Simulation summary

Pb4SnSe5 (#12) | HSE06 | volume: 29.0 Å³/atom
(100)-oriented HfNb2CN2 surface (#107), 9.4 Å film | PBEsol | density of states within about 0.2 eV of the Fermi level: 0.362 states/eV per atom
(010)-oriented Sn5HgSe6 surface (#12), 6.3 Å film | r²SCAN (remark: doubtful: it includes the strain energy of another functional's geometry) | surface energy: 0.45 J/m2
MnCo2Si (P4/mmm), neutral Si vacancy, 32-atom cell | r²SCAN | density of states within about 0.4 eV of the Fermi level: 0.493 states/eV per atom | net spin moment of the cell: 36.06 μB | largest spin moment on one atom: 3.097 μB